First-principles data

L10 CuNi, (101) surface plane, 6.0 Å thick film | MEAM (force field) | surface energy γ: 1.33 J/m2
tetragonal LuSiGeNbO8 (I-4m2) | SevenNet-l3i5 (machine-learned potential) | Voigt–Reuss–Hill shear modulus: 85.69 GPa | Hill Young's modulus EH: 225.6 GPa | elastic constant C11: 356.9 GPa | elastic constant C12: 88.82 GPa | elastic constant C13: 137.4 GPa | elastic constant C33: 415.3 GPa
monoclinic SnTi2Pb3O9 (Pm) | PBE | a-axis lattice constant: 6.247 Å | lattice parameter b: 3.863 Å | c lattice constant: 9.144 Å
MnP-type PtGe (Pnma), (100) surface, 11.4 Å film | r2SCAN | work function: 4.93 eV
In2Ga2S3Se (P3m1), neutral In vacancy (next to 1 Ga and 3 Se), 32-atom cell | LDA (remark: doubtful: the moment doesn't fit the electron count, so bands are partly filled on this k-mesh) | cell spin magnetic moment: 0.593 μ_B | largest single-site spin moment (m_max): 0.088 μ_B
trigonal CuCo2Ta (P3m1) | r2SCAN | net magnetization: 0.85 μ_B/atom
Bi2S3, sheet | PBE | ionization potential (IP): 6.44 eV
WS2, neutral sulfur antisite on the tungsten site in a sheet, 36-atom supercell | LDA | ionization potential (IP): 5.49 eV
CdZnO2 (R3m) | PBE | E_f: -1.17 eV atom⁻¹
W2MoPtTe8 (Pm) | PBE | density of electronic states g(E) within roughly 0.4 eV on either side of the Fermi level: 0.476 states/eV per atom
monoclinic ordered Si0.5Ge0.5O2 (P21), (100) surface plane, 4.4 Å thick film | PBE | surface energy γ: 0.43 J/m2
hexagonal Mo3Nb2HfN6 (P-62m) | PBEsol | longitudinal wave speed cL in a polycrystal: 7.888 km s⁻¹ | polycrystalline transverse sound velocity: 4.517 km s⁻¹ | Debye temperature from elastic constants: 684.2 K
trigonal WSi3C4 (P3m1), (11-20) surface plane, 7.8 Å thick film | PBE | density of electronic states g(E) within roughly 0.2 eV on either side of the Fermi level: 0.266 states/eV per atom
orthorhombic WTiO5 (Pmn21), (100) surface plane, 5.7 Å thick film | vdW-DF-C09 | ionization potential (IP): 6.92 eV
trigonal ordered CdCl1.5Br0.5 (P3m1) | r2SCANh+D4 | calculated largest eigenvalue gap in the neighborhood of the Fermi level: 4.166 eV | calculated occupied-unoccupied gap: 4.166 eV
Ga8Te2Se3S3 (P3m1), Ge substituting for Ga (site 2 of 8), 1 in 24 | r2SCAN+D3(BJ) (remark: doubtful) | cell spin magnetic moment: 0.250 μ_B | largest single-site spin moment (m_max): 0.031 μ_B
Ga2AlAs3 (P3m1), neutral Ga-on-Al antisite, 24-atom cell | PBE | average outward displacement of the defect's nearest neighbors: 0.013 Å | max. displacement of host atoms: 0.015 Å
rhombohedral GaAlS3 (R3c) | PBEsol | me*: 0.17 m_0
hexagonal ordered Ta0.5Nb0.5C (P-6m2), phosphorus substitutional on carbon (next to 3 Nb and 2 Ta), 1 of 16 replaced | SevenNet-l3i5 (machine-learned potential) | energy of substitution: 0.59 eV
rock salt TiC (Fm-3m) | PBE | density of electronic states g(E) within roughly 0.2 eV on either side of the Fermi level: 0.151 states/eV per atom | mean Fermi speed: 5.675 10⁵ m/s
rhombohedral GaAlAsBi (R3m), (11-20) surface plane, 12.6 Å thick film | LDA | EA: 4.32 eV
CoNiSi4 (P4/mmm) | PBEsol | density of electronic states g(E) within roughly 0.2 eV on either side of the Fermi level: 0.178 states/eV per atom
monoclinic InCuSSe (Cc), (010) surface plane, 8.1 Å thick film | PBE | average nearest-neighbor distance ⟨dNN⟩: 2.364 Å | extent of the slab's atomic coordinates along the surface normal: 6.443 Å | separation of the closest pair of atoms: 2.225 Å
rhombohedral ordered RuGe0.25Si0.75 (R3), indium substitutional on germanium, 1 of 4 replaced | PBEsol | energy of substitution: 1.60 eV